Calculated properties

With hybrid DFT (HSE06), we obtain for a (110) slab of LaPt₃Al₂ (space group Cmcm) (6.3 Å film) (remark: doubtful: it includes the strain energy of another functional's geometry) a surface energy of 1.52 J/m².